| crystal | case | functional | remark | result |
|---|---|---|---|---|
| HfS2, P-3m1 phase, with 4.17% of Hf replaced by V (6.2 × 10^20 cm^-3) | layered bulk, neutral dopants in a periodic supercell, undoped r2SCAN+rVV10 lattice parameters, without SOC | r2SCAN on r2SCAN+rVV10 geometries | not checked against measurements | calculated average energy above EV of the second-lowest majority-spin defect band in the gap 0.64 eV; calculated lowest energy of the second-lowest majority-spin impurity band in the forbidden gap, measured from the valence-band maximum 0.60 eV; calculated E_top of the second-lowest majority-spin gap impurity band, referenced to EV 0.66 eV; filling of the second-lowest majority-spin impurity band in the gap 0.0 %; V weight of the second-lowest majority-spin in-gap impurity band 78 %; projected weight on the vanadium dopant's neighbours of the second-lowest majority-spin impurity band in the band gap 10 % |
| P3̅m1 HfS2 with Nb at 1.7×10²¹ cm⁻³ on 11.1% of Hf sites | layered bulk, neutral dopants in a periodic supercell, undoped r2SCAN+rVV10 lattice parameters, without SOC | LAK on r2SCAN+rVV10 geometries | not checked against measurements; its carriers are neither clearly free nor bound | calculated average energy above EV of the second-lowest majority-spin defect band in the gap 1.47 eV; calculated lowest energy of the second-lowest majority-spin impurity band in the forbidden gap, measured from the valence-band maximum 1.25 eV; calculated E_top of the second-lowest majority-spin gap impurity band, referenced to EV 1.54 eV; filling of the second-lowest majority-spin impurity band in the gap 0.0 %; Nb weight of the second-lowest majority-spin in-gap impurity band 60 %; projected weight on the niobium dopant's neighbours of the second-lowest majority-spin impurity band in the band gap 13 % |
| β-Ga2O3 (C2/m) with V on 8.33% of the Ga sites (3.2×10²¹ cm⁻³) | periodic array of neutral dopants, site beside 6 O, at the undoped r2SCAN lattice, no spin-orbit coupling | TASK on r2SCAN geometries | not checked against measurements | calculated average energy above EV of the second-lowest majority-spin defect band in the gap 2.68 eV; calculated lowest energy of the second-lowest majority-spin impurity band in the forbidden gap, measured from the valence-band maximum 2.63 eV; calculated E_top of the second-lowest majority-spin gap impurity band, referenced to EV 2.73 eV; filling of the second-lowest majority-spin impurity band in the gap 100 %; V weight of the second-lowest majority-spin in-gap impurity band 86 %; projected weight on the vanadium dopant's neighbours of the second-lowest majority-spin impurity band in the band gap 9 % |
| rutile GeO2 (P42/mnm) with Mo on 6.25% of the Ge sites (2.2×10²¹ cm⁻³) | periodic array of neutral dopants, at the undoped r2SCAN lattice, no spin-orbit coupling | r2SCAN | not checked against measurements | calculated average energy above EV of the second-lowest majority-spin defect band in the gap 2.05 eV; calculated lowest energy of the second-lowest majority-spin impurity band in the forbidden gap, measured from the valence-band maximum 1.97 eV; calculated E_top of the second-lowest majority-spin gap impurity band, referenced to EV 2.12 eV; filling of the second-lowest majority-spin impurity band in the gap 100 %; Mo weight of the second-lowest majority-spin in-gap impurity band 69 %; projected weight on the molybdenum dopant's neighbours of the second-lowest majority-spin impurity band in the band gap 21 % |
| AlN (P63mc) with Se on 6.25% of the N sites (3.0×10²¹ cm⁻³) | periodic array of neutral dopants, at the undoped r2SCAN lattice, no spin-orbit coupling | r2SCAN | not checked against measurements; the structure may be peculiar to so small a cell | calculated average energy above EV of the second-lowest majority-spin defect band in the gap 2.91 eV; calculated lowest energy of the second-lowest majority-spin impurity band in the forbidden gap, measured from the valence-band maximum 2.37 eV; calculated E_top of the second-lowest majority-spin gap impurity band, referenced to EV 3.16 eV; filling of the second-lowest majority-spin impurity band in the gap 100 %; Se weight of the second-lowest majority-spin in-gap impurity band 1 %; projected weight on the selenium dopant's neighbours of the second-lowest majority-spin impurity band in the band gap 38 % |